tetragonal Mg₃ZnO₄ (magnesium zinc oxide) (P4/nmm, tetragonal), (001) plane strained biaxially by -1.5%; PET-OMAD-S (machine-learned potential); mean phonon thermal conductivity κph at a temperature of 300 K 17.45 W/mK; phonon thermal conductivity κph in the plane normal to c at 300 K 19.76 W/mK; c-axis component of the lattice thermal conductivity tensor at 300 K 12.84 W/mK; isotropic average of the lattice thermal conductivity tensor at 300 K in the absence of isotopic disorder 18.26 W/mK
rhombohedral SrCaS₂ (strontium calcium sulfide) (R3̄m, rhombohedral); PET-MAD-S 1.6 (machine-learned potential); lowest optical-branch frequency at the BZ center (negative for an imaginary mode) 126.0 1/cm
monoclinic In₂Ga₄N₄SbP (Cm, monoclinic); PET-OMat-S (machine-learned potential); θD from elastic constants 349.7 K
trigonal Ga₂AlN₃ (gallium aluminum nitride) (P3m1, trigonal), -1.5% uniaxial deformation along [0001]; PET-MAD-S 1.6 (machine-learned potential); mean phonon thermal conductivity κph at a temperature of 300 K 144.0 W/mK; phonon thermal conductivity κph in the plane normal to c at 300 K 158.6 W/mK; c-axis component of the lattice thermal conductivity tensor at 300 K 114.9 W/mK; isotropic average of the lattice thermal conductivity tensor at 300 K in the absence of isotopic disorder 162.0 W/mK
La2YSc (Pmmm); r²SCAN; unit cell dimension a 3.812 angstrom; b 4.482 angstrom; unit cell dimension c 7.696 angstrom; density ρ 5.199 g/cc; average nearest-neighbor distance 3.477 angstrom
cubic CaPdF₆ (calcium palladium fluoride) (Fm3̄m, cubic); evGW0@PBEsol; calculated electronic band gap 6.77 eV
triclinic PbBiVO₅ (lead bismuth vanadium oxide) (P1̄, triclinic), at p = 2.5 GPa; r²SCAN (remark: without LO-TO splitting); ω_max(Γ) 871 1/cm
trigonal intermetallic RuCuAl₄ (P3m1, trigonal); HSE03; calculated electronic band gap 0.00 eV
ZrCuAl5 (P4/mmm); rVV10; average volume per atom 17.0 Å^3/atom
CsKNa2Te2 (P4mm); vdW-DF2; average volume per atom 40.1 Å^3/atom
AlB2-type Zn₂Sc, (0001) biaxial strain, ε∥ = -3%, ε⊥ = 0; r²SCAN; density of states N(E) averaged over approximately EF ± 0.2 eV 0.541 states/eV per atom; avg. Fermi velocity vF 5.483 10⁵ m/s; elastic strain energy 25.32 meV per atom; average in-plane stress (tensile positive) -8.633 GPa
tetragonal Ni₂SrB₂N (I4/mmm, tetragonal); r²SCAN; electrical resistivity at 300 K 42.7 μΩ-cm
monoclinic intermetallic PtCuZn₄ (C2/m, monoclinic); r²SCAN; density ρ 10.62 g/cc; average nearest-neighbor distance 2.656 angstrom; unit cell dimension a 4.610 angstrom; b 8.045 angstrom; unit cell dimension c 4.614 angstrom; lattice angle β of the conventional cell 108.0 °
ZrRu2Sn (Fm-3m); r²SCAN-L; density of states N(E) averaged over approximately EF ± 0.4 eV 0.241 states/eV per atom
SnCoNb half-Heusler; GGA-PBEsol (remark: without LO-TO splitting); ω_max(Γ) 259 1/cm
Mg3MnFe2Pt6 (Cmmm); r²SCAN (remark: not the ground state); calculated electronic band gap 0.00 eV
Ca3Al2Te6 (R3); r²SCAN (remark: doubtful); mean high-frequency relative permittivity 5.960; directionally averaged long-wavelength refractive index 2.441
V2In (I4/mmm); HSE; bulk modulus 150 GPa
orthorhombic YNaSeTe (I2₁2₁2₁, orthorhombic), (001) plane strained biaxially by -0.8%; r²SCAN; average volume per atom 34.1 Å^3/atom
tetragonal Ni₂BaAs₂; PBEsol+DMFT; largest lasting magnetic moment of any d shell in the paramagnetic regime 0.075 μB; largest unscreened (instantaneous) d-shell local moment 1.006 μB; effective mass enhancement 1.254
NiAs-type SnCu (P63/mmc), +2% biaxial strain in the (0001) plane; GGA-PBEsol; density of states N(E) averaged over approximately EF ± 0.2 eV 0.332 states/eV per atom; avg. Fermi velocity vF 11.71 10⁵ m/s; average in-plane stress (tensile positive) 3.359 GPa
tetragonal AlIn₃Te₄ (aluminum indium telluride) (I422, tetragonal); r²SCAN; average volume per atom 32.1 Å^3/atom
HfNi2P2 (P-3m1); r²SCAN; average volume per atom 14.1 Å^3/atom
tetragonal AuAlSe₂ (gold aluminum selenide) (P4₂/m, tetragonal); PET-MAD-S 1.6 (machine-learned potential); elastic stiffness coefficient c44 5.25 GPa; VRH Poisson's ratio 0.283; longitudinal wave speed cL in a polycrystal 2.007 km/s; polycrystalline shear wave velocity 1.104 km/s; θD from elastic constants 119.5 K
rhombohedral HgGeSb₂ (R3̄m, rhombohedral), constrained to the InGeSb₂ lattice; LDA; density of states N(E) averaged over approximately EF ± 0.2 eV 0.507 states/eV per atom; avg. Fermi velocity vF 10.05 10⁵ m/s
c-Zr3N4 (I-43d); GAM (remark: without LO-TO splitting); ω_max(Γ) 646 1/cm
tetragonal AuK₅O₂Se (P4/mmm, tetragonal); r²SCAN; heat of formation -1.22 eV atom⁻¹
rhombohedral intermetallic SrCaPt₃Zn (R3m, rhombohedral), at p = 10 GPa; rMS-RPBEl; average volume per atom 17.8 Å^3/atom
tetragonal Na₂AlF₅ (sodium aluminum fluoride) (P4/mmm, tetragonal); PET-MAD-S 1.6+D3(BJ) (machine-learned potential) (remark: without LO-TO splitting); ω_max(Γ) 759 1/cm
monoclinic intermetallic MgSc₂In (C2/m, monoclinic); r²SCAN; average volume per atom 22.4 Å^3/atom
Cu2VTeS3 (Cm); vdW-DF-cx; density of states N(E) averaged over approximately EF ± 0.2 eV 0.555 states/eV per atom
GeS2 (Pnnm), on the lattice of PbS2; r²SCANh; calculated minimum direct band gap 1.254 eV